Calculated properties

* SiCl₄ on Ni/Si-terminated NiSi(111) with preadsorbed Cp (1.9 nm⁻²), slab cell with a surface area of 1.54 nm²: r2SCAN+rVV10//rev-vdW-DF2 (remark: the same calculation in rev-vdW-DF2 missed its lab check on clean surfaces; the clean surface's cell may differ in width) change in adsorption energy relative to the clean surface (positive = weaker binding) -0.06 eV
* amorphous Si3N4 with 4.3 NH2 and 4.3 NH per nm², band of the symmetric N-H stretch of weakly hydrogen-bonded NH2 bonded to Si (one mode per cell) at the reacting site after the step N-H* + Hf(NMe2)4 → N-Hf(NMe2)3* + HNMe2, 1.2 nm² cell: DFT-PBEsol (remark: not checked against measurements; one small patch, and a learned potential made the glass; the product may have lower forms) IIR per cell (E ⊥ surface) 2.0 km/mol
* diamond-cubic Ge (Fd-3m), C on Ge's site next to interstitial H, at the measured lattice, charge 0, spin 1/2, about C3v symmetry, nucleus: Ge with 4 Ge at 2.44 to 2.45 Å, 5.98 Å from the atom with the most spin, mean of 3 alike: DFT-HSE06 net unpaired spin inside the atomic Voronoi polyhedron 0.022 electrons, atomic s spin population ρs (PAW sphere) 0.003 electrons, atomic p spin population ρp (PAW sphere) 0.011 electrons
* GB diffusion of W in the Σ5 (210)[001] symmetric tilt GB of fcc Ir: DFT-PBEsol (remark: the same calculation in r2SCAN missed its lab check) segregation energy relative to the most stable site in bulk Ir (negative = favourable) -0.12 eV
* Hf(MeCp)2Me(OMe) adsorbed on bare W(110), molecular adsorbate, areal density 0.67 nm⁻²: r2SCAN+rVV10 (remark: partly dissociated, with a bond stretched by over 18%) adsorbate charge state from Bader charge analysis (net charge, electron gain negative) -1.02 e, work function change upon adsorption -1.27 eV
* Al (Fm-3m), He trapped at a vacancy, He next to 12 Al, including the vacancy's formation, He taken from He gas: PBEsol on rescaled r2SCAN geometries (remark: not checked against measurements) E_sol (no ZPE) 1.71 eV, solution energy E_sol with r²SCAN ZPE 1.78 eV
* Ru₂Si (Pnma), freestanding 0.7-nm-thick (100)-oriented thin film, atomic layers: 16, termination: Ru on Si (both faces), unrelaxed first interlayer spacing: 0.18 Å, temperature: 300 K, current direction: [010]: DFT-r2SCAN (remark: not checked against measurements; magnetic here, unlike the bulk, perhaps spuriously; functionals differ widely on its moments) conductance per unit width in the ballistic limit 6.89 G₀/nm, Sharvin conductance per unit area 0.760 ×10¹⁵ S/m², ballistic conductance per area normalized to the bulk value 1.01, fraction of bulk conductivity at the same constant scattering time 0.835, percentage of ballistic conductance carried by majority-spin electrons 54 %
* amorphous InZnO_x (In/Zn = 1/3), O atom (bonded to 2 In and 2 Zn; 3.76 Å from the defect) at interstitial H (charge +1; as a hydroxyl; nearest metals Zn at 2.3 Å, Zn at 2.5 Å, Zn at 2.5 Å, Zn at 2.5 Å and In at 2.6 Å): HSE06 on r2SCAN geometries (remark: such values missed their lab check; a learned potential made the glass) ¹⁷O NMR quadrupolar coupling parameter C_Q -1.11 MHz